{"formula": "orthorhombic Al2In2AsSb3", "sg": "Amm2", "xc": "GGA-PBEsol", "heat of formation [eV atom⁻¹]": -0.12}
{"formula": "LiAg2", "sg": "P-3m1", "case": "(0001) surface, 6.8 Å film", "xc": "RPBE", "calculated energy band gap [eV]": 0.00}
{"formula": "orthorhombic Mn2FeO6", "sg": "Cmce", "xc": "PBE+D3(BJ)", "remark": "not the ground state", "max. atomic spin moment ms [μ_B]": 2.783}
{"formula": "trigonal MoSiC2", "sg": "P3m1", "xc": "PET-MAD-S 1.6 (machine-learned potential)", "cell volume per atom [Å³/atom]": 11.6}
{"formula": "(100)-oriented orthorhombic IrNiSi2 surface", "sg": "Pmn2_1", "case": "5.2 Å thick", "xc": "GGA-PBE", "electronic DOS in a window of about ±0.2 eV centered on the Fermi energy [states/eV per atom]": 0.452}
{"formula": "GaSe", "case": "neutral Se vacancy in a sheet, 32-atom cell", "xc": "HSE", "calculated widest band gap in the vicinity of the Fermi level [eV]": 2.196, "calculated HOMO-LUMO energy gap ΔEHL [eV]": 2.196}
{"formula": "fluorite-type CoSi2", "sg": "Fm-3m", "case": "(111) surface, 18.6 Å film", "lab value": "CoSi2 (Fm-3m): work function = 4.4 eV (approximate mid-value of reported values)", "xc": "r²SCAN", "work function [eV]": 5.22}
{"formula": "L10 NiPt", "sg": "P4/mmm", "case": "(110) surface, 3.8 Å film", "xc": "DFT-LDA", "remark": "doubtful: it includes the strain energy of another functional's geometry", "surface energy [J/m²]": 2.66}
{"formula": "monoclinic GeSn5N8", "sg": "Pm", "xc": "WC", "remark": "doubtful: the gap is so narrow that the bands may be inverted", "harmonic average of the effective mass of holes over crystal directions [mₑ]": 2.096}
{"formula": "monoclinic SnPtS2Se2", "sg": "P2/m", "case": "2D slab, N = 2 layers", "xc": "HSE06@PBE", "calculated energy band gap [eV]": 1.32}
{"formula": "(11-20)-oriented CuPt-ordered InGaP2 surface", "sg": "R3m", "case": "6.0 Å thick", "lab value": "bulk Ga0.5In0.5P (CuPt-ordered, R3m): band gap = 1.85 eV (298 K, ordered alloy, smallest gap observed)", "xc": "GGA-PBEsol", "calculated minimum direct band gap [eV]": 0.670}
{"formula": "IrPd", "sg": "R-3m", "xc": "GGA-PBE", "cell volume per atom [Å³/atom]": 14.8}
{"formula": "Fe5PtNi4", "sg": "P2/m", "xc": "GGA-PBE", "heat of formation [eV atom⁻¹]": -0.08}
{"formula": "(001)-oriented monoclinic yttrium orthoniobate surface", "sg": "P2/c", "case": "10.5 Å thick", "xc": "GGA-PBEsol", "electron affinity (EA) [eV]": 3.72}
{"formula": "(110)-oriented tetragonal Pb4SSe3 surface", "sg": "P4/mmm", "case": "9.1 Å thick", "xc": "r²SCAN+rVV10", "valence band maximum below the vacuum level [eV]": 4.49}
{"formula": "monoclinic GeSi5N8", "sg": "Pm", "case": "N-site O (O_N) (site 1 of 8), substituted fraction x = 1/16", "xc": "PBEsol+D3(BJ)", "net μ_spin per cell [μ_B]": 1, "max. atomic spin moment ms [μ_B]": 0.401}
{"formula": "cubic NaLi3I4", "sg": "Pm-3m", "xc": "GGA-PBEsol", "mass density [g/cm3]": 4.130, "mean distance to the closest neighbouring atom [Å]": 3.026, "cell parameter a [Å]": 6.052, "average bond length from Na to its 6 closest atoms [Å]": 3.026, "average bond length from Li to its 6 closest atoms [Å]": 3.026}
{"formula": "hexagonal manganese monoselenide", "sg": "P6_3/mmc", "lab value": "MnSe (NaCl type, Fm-3m): band gap = 2.5 eV", "xc": "WC", "remark": "not the ground state", "calculated energy band gap [eV]": 0.00}
{"formula": "(10-10)-oriented hexagonal titanium surface", "sg": "P6/mmm", "case": "9.0 Å thick", "xc": "RPBE", "electronic DOS in a window of about ±0.2 eV centered on the Fermi energy [states/eV per atom]": 1.554}
{"formula": "monoclinic In4TeSeS2", "sg": "Cm", "case": "2D slab, 1-layer", "xc": "r²SCAN+D3(BJ)", "remark": "doubtful", "electron affinity (EA) [eV]": 4.04}
{"formula": "TlAlPAs", "sg": "R3m", "xc": "PBE0", "calculated widest band gap in the vicinity of the Fermi level [eV]": 0.739, "calculated HOMO-LUMO energy gap ΔEHL [eV]": 0.739}
{"formula": "FeB4", "sg": "Pnnm", "case": "(010) surface, 5.3 Å film", "xc": "r²SCAN", "electronic DOS in a window of about ±0.2 eV centered on the Fermi energy [states/eV per atom]": 0.439}
{"formula": "(100)-oriented monoclinic W4Mo surface", "sg": "C2/m", "case": "19.3 Å thick", "xc": "GGA-PBEsol", "work function [eV]": 4.41}
{"formula": "monoclinic HfSiN2O", "sg": "P2_1", "case": "Si-site In (In_Si), substituted fraction x = 1/6", "xc": "r²SCAN", "cell parameter a [Å]": 5.845, "cell length b [Å]": 5.284, "unit cell dimension c [Å]": 5.982, "average nearest-neighbor distance at the 4-coordinate dopant site [Å]": 2.092, "ΔV_atom/V_atom [%]": 4.187}